At the r²SCAN+rVV10 level, InSb₃S₆ (R3m, No. 160) shows a theoretical Eg (direct) of 0.570 eV.